Calculations on the reaction O-H* + SiMe2Cl2 → O-SiMe2Cl* + HCl (first ligand exchange) on α-cristobalite SiO₂(101) slab with 4.9 single Si–OH groups per square nanometer of surface (lateral cell size 1.63 nm²) with transition-state theory on HSE06-D3(BJ)//r2SCAN+rVV10 with a CCSD(T) cluster correction (remark: r2SCAN+rVV10 missed its lab check on barriers) yield a log10 of the rate constant of crossing the barrier in s⁻¹ (from the adsorbed state, 300 °C) of 3.6 and a log10 of the rate constant of crossing the barrier in s⁻¹ (from the adsorbed state, 400 °C) of 4.9.